Computed values

| Formula | System | Functional | Remark | Result |
|---|---|---|---|---|
| an isolated pair of neutral N and Re atoms | lowest electronic state found, head-on collision, by centre-of-mass energy | scalar-relativistic CCSD(T) | not checked against measurements | distance of closest approach at 300 eV 0.662 Å; distance of closest approach at 1000 eV 0.4611 Å; distance of closest approach at 3000 eV 0.3112 Å |
| reaction W(cyclo[CCHCHCHCHCH])(C6H6)* → W(C6H6)* + cyclo[CCHCHCHCHCH]* on Si-terminated tetragonal WSi2(112) | - | harmonic transition-state theory on rev-vdW-DF2 | this method missed its lab check on barriers | log10 of the forward rate coefficient in s⁻¹ at 200 °C 10.3; log10 of the forward rate coefficient in s⁻¹ at 300 °C 10.8; log10 of the forward rate coefficient in s⁻¹ at 400 °C 11.2; log10 of the reverse reaction rate per site in s⁻¹ at unit coverages and 300 °C -3.8 |
| the reaction AlBrCl2* → AlCl2* + Br* on Al-terminated Al3Ta(110) | - | harmonic transition-state theory on optB88-vdW//rev-vdW-DF2 | the same calculation in rev-vdW-DF2 missed its lab check on barriers | log10 of the forward rate coefficient in s⁻¹ at 200 °C 8.0; log10 of the forward rate coefficient in s⁻¹ at 300 °C 8.9; log10 of the forward rate coefficient in s⁻¹ at 400 °C 9.5; log10 of the reverse reaction rate per site in s⁻¹ at unit coverages and 300 °C 11.7; base-10 logarithm of the reactive sticking coefficient at 300 °C 0.0 |
| amorphous SiO2 surface with 4.1 F atoms per nm² | reaction F* + BuSH → SBu* + HF (BuSH = butanethiol), 1.45 nm² cell | r2SCAN+rVV10 | one patch of a glass that a learned potential made; the slab has a lower form | dTS(H–F) of the bond formed in the reaction 1.21 Å; dTS(S–Si) of the bond formed in the reaction 2.25 Å; F–Si separation at the saddle point for the bond that breaks 1.92 Å; H–S separation at the saddle point for the bond that breaks 1.57 Å; TS imaginary frequency (lower bound) 771 cm^-1; ΔE_ZPE of the transition state with respect to the isolated reactants -0.05 eV |
| diamond-cubic Ge | substitutional N atom, at the measured lattice, charge 0, spin 1/2, about C3v symmetry, nucleus: Ge with 4 Ge at 2.45 to 2.47 Å, 6.35 Å from the atom with the most spin, mean of 6 alike | DD-PBE0 on HSE06 geometries | probably depends on the cell's size; sensitive to the k-mesh; the isotropic part lacks core polarization | isotropic hyperfine coupling A_iso of the ⁷³Ge nucleus -12.1 MHz; ⁷³Ge anisotropic hf coupling A_aniso (A∥ = A_iso + 2A_aniso) -0.34 MHz |
| aqueous-phase [Ni(NH3)3(OH)(H2O)2]+ | octahedral, triplet | B3LYP-D4/C-PCM with 12 explicit outer waters | - | mean Ni–N(ammine) distance 2.118 Å; mean Ni–OH bond distance 2.086 Å; average Ni–O distance to the coordinated water molecules 2.193 Å; hydrogen-bond number NHB (donor: solute, acceptor: outer waters) 8; number of hydrogen bonds accepted from outer-sphere water molecules 4 |
| CoSi(100) slab with one Nb atom substituted at the Si site 3.0 Å below its Co/Si-terminated surface | - | rev-vdW-DF2 | - | perpendicular height of niobium measured from the outermost atoms of the clean surface -2.91 Å; off-site displacement of Nb 0.07 Å; nearest Nb–Co separation 2.43 Å; nearest Nb–Si separation 2.70 Å; q_Bader(Nb) 1.12 e; maximum displacement of the host atoms 0.24 Å |
| low-density a-InGaZnO4 (ρ = 5.53 g/cm³) | O atom (bonded to 2 In and 1 Zn; to 3 In and 1 Zn without the defect; 3.27 Å from the defect) at interstitial H (charge -1; as a hydroxyl; nearest metals In at 2.6 Å, Ga at 2.6 Å, Ga at 3.1 Å, In at 3.3 Å and Ga at 3.4 Å) | LAK on r2SCAN geometries | such values missed their lab check; a learned potential made the glass; metals trap two of the electrons, and in HSE06 such forms are almost never as stable as charge +1 | nuclear quadrupole coupling constant C_Q of ¹⁷O 5.53 MHz |
| Si(100)-(2×1):H with one H bonded to each Si of every dimer | band of the antisymmetric C-H stretch of CH2 bonded to C and Si (mixed with the antisymmetric C-H stretch of CH2 bonded to two C; one mode per cell) at the reacting site after the step Si-H* + Si(nPr)Cl3 → Si-Si(nPr)Cl2* + HCl, 1.2 nm² cell | r2SCAN+rVV10 | not checked against measurements; this method's intensities are noisy on Si and Ge, and weak ones by twofold or more; the product may have lower forms | absolute IR intensity A per cell (E-field perpendicular to the surface) 1.2 km/mol |
| a 3-layer stack of GaSe in AbbA BccB CbbC stacking | sites lettered from the bottom, anions in capitals | optB86b-vdW | not checked against measurements | lattice constant a (taken from the isolated layer and kept fixed) 3.773 Å; interlayer binding energy per interface 18.63 meV/Å^2; dipole potential step (upper vacuum relative to lower vacuum) -24.2 mV; OOP 2D polarization (positive when pointing up) -0.214 pC/m |
| wurtzite GaN alloyed with Li and Hf at 8.33% and 16.7% of the cation sites, respectively | stress-free, one quasi-random Ga36Hf8Li4N48 cell | hybrid DFT (HSE06) | not checked against measurements | κ⊥ (static, perpendicular to c, fixed strain) 10.14; ε33^S (static) 12.07 |
| B4 ZnO | Pd atom occupying a Zn lattice site, net spin 3 μB at charge +1 and 2 μB at charge 0 | HSE06 + one-dimensional multiphonon theory | such values missed their lab check badly, and real capture can be far faster | σp (direct multiphonon, 300 K, q = 0) 9e-16 cm²; σp (direct multiphonon, 150 K, q = 0) 5.6e-16 cm²; σp (direct multiphonon, 450 K, q = 0) 1.2e-15 cm²; hole trapping coefficient at 300 K via direct multiphonon emission, trap charge state 0 prior to capture 8.1e-09 cm³/s; Ea(σp) near 300 K, q = 0 before capture 0.02 eV |